We ran LAK on r2SCAN geometries on an In atom (bonded to 5 O; 3.08 Å from the defect) at an O vacancy (charge +2; the missing O was bonded to 3 In; nearest metals In at 1.7 Å, In at 2.3 Å, In at 2.4 Å, In at 3.1 Å and In at 3.3 Å) in amorphous phase of In-Ga-Zn-O with 10:1:1 cation stoichiometry (remark: such values missed their lab check, which had only other elements; a learned potential made the glass; includes a lasting rearrangement of the glass) and found that its C_Q(¹¹⁵In) is 275 MHz.

When Al(CH3) surface species on an Al3Ti(110) slab with aluminum termination is calculated with rev-vdW-DF2 (remark: this method missed its lab check), the formation energy E_f with respect to solid aluminum and gaseous CH4 and H2 is 0.01 eV.

We ran LC-ωPBE-D3(BJ)/SMD//B3LYP-D4 with no outer waters on the complexation of aqueous [As(OH)3] by H3PO4 to form [As(H2PO4)(OH)2] with loss of H2O (ligand, in any protonation state: phosphate) (remark: not checked against measurements, and ωB97M-V/SMD's mean absolute error on binding constants is 8.1 log units) and found that its common logarithm of the reaction equilibrium constant at 25 °C is 0.0.

When a free-standing 0.64 nm diameter [0001] nanowire of Os (P63/mmc) (10 atoms per repeat) is calculated with PBEsol + non-self-consistent spin-orbit coupling on rescaled r2SCAN geometries (remark: functionals differ widely on its moments; run without spin, though it may be magnetic), the density of states at the Fermi level is 1.35 states/(eV atom).

We ran PBEsol (partly with r2SCAN force constants) + T-matrix and Boltzmann transport on Y_In in InAs (defect conc. 1E20/cm³, charge 0) (remark: the same calculation in r2SCAN missed its lab check; the host's gap nearly or wholly closes in this functional) and found that its lattice contribution to the thermal conductivity at 200 K is 15.9 W/(m K), its lattice contribution to the thermal conductivity at 400 K is 8.71 W/(m K) and its lattice contribution to the thermal conductivity at 600 K is 5.90 W/(m K).

We ran HSE06 on r2SCAN+rVV10 geometries on a free-standing (10-11) film of 2 cation layers cut from hexagonal (P-3m1) La2O3 (hkl relative to a 3.9 Å × 3.9 Å × 6.1 Å cell, unpassivated) (remark: not checked against measurements; the film left that phase as it relaxed, and what it became depends on the search) and found that its slab energy in excess of the bulk crystal divided by the total area of both surfaces is 0.645 J/m^2, its energy relative to the bulk hexagonal (P-3m1) phase is 551.0 meV per cation and its abs. face-to-face vacuum-level offset is 0.00 eV.

When a free-standing (101) slab of polar orthorhombic (Pca21) Hf0.5Zr0.5O2 with 8 cation layers (polarization along the c axis, alternating Hf/Zr layers, OH⁻ added to the positive side and H⁺ to the negative side, 2 of each per 37 Å² surface cell) is calculated with r2SCAN+rVV10 (remark: not checked against measurements; it may have no barrier to the lower form; only metastable), the mean cation q_Bader (cation layer 7 from the +P face) is 2.64 e and the mean cation q_Bader (cation layer 8 from the +P face) is 2.60 e.

We ran DFT (PBEsol) on complex of one Ru atom on an Al site and one Al vacancy in AlRu (Pm-3m) (remark: not checked against measurements; its lowest form is Ru vacancy plus 2 × Ru on Al's site; uses lower magnetic states in which it wasn't relaxed) and found that its binding energy of the complex for Ru vacancy and 2 × Ru on Al's site (positive = bound) is 0.93 eV.

When B2H6 adsorbed on amorphous Si3N4, surface groups: 4.3 NH2/nm² + 4.3 NH/nm² (cell footprint 1.16 nm²) is calculated with transition-state theory on rev-vdW-DF2//r2SCAN+rVV10 (remark: not checked against measurements; one patch of a glass that a learned potential made; the slab has a lower form), the kB T² d ln k_des/dT for molecular desorption at 250 °C is 0.27 eV, the log10 of the rate coefficient for molecular desorption in s⁻¹ at 150 °C is 11.6, the log10 of the rate coefficient for molecular desorption in s⁻¹ at 250 °C is 12.2, the log10 of the rate coefficient for molecular desorption in s⁻¹ at 350 °C is 12.6 and the log10 of the rate coefficient for molecular desorption in s⁻¹ at 450 °C is 12.9.

We ran r2SCAN-D4//ωB97X-D3(BJ) on the gas-phase dissociative ionization e⁻ + Sc(SiMe3)Cl2 → Sc(SiMe3)Cl + Cl⁺ + 2 e⁻ (remark: not checked against measurements) and found that its thermochemical reaction threshold ΔE(0 K) is 18.31 eV.

We ran ωB97M-V//ωB97X-D3(BJ) on the gas-phase ion-pair formation e⁻ + Mo(NtBu)Cl → Mo(NtBu)⁺ + Cl⁻ + e⁻ (remark: not checked against measurements) and found that its thermochemical reaction threshold ΔE(0 K) is 7.41 eV.

When the gas-phase reaction SnMe(NMe2)3 + NH3 → Sn(NH2)(NMe2)3 + CH4 is calculated with PBE0-D3(BJ) (remark: not checked against measurements), the reaction enthalpy change, ΔH_rxn (298 K) is -16.1 kJ/mol and the ΔS(298 K, 1 bar) for the reaction is -12 J/(mol K).